Simulation summary

Task: estimate the ωB97X-D3(BJ) result for the association complex formed by HfI4 and Ga(CH3)3 in the gas phase before they exchange ligands to yield Hf(CH3)I3 and Ga(CH3)2I (singlet).
Answer: distance between the Hf and I atoms whose bond is broken in the reaction 2.86 Å, Mayer bond order of the reaction's scissile Hf–I bond 0.70, distance between the Ga and C atoms whose bond is broken in the reaction 2.03 Å, Mayer bond order of the reaction's scissile Ga–C bond 0.81, r_Hf–C (bond formed during the reaction) 2.66 Å and Hf–C Mayer BO (bond made in the reaction) 0.34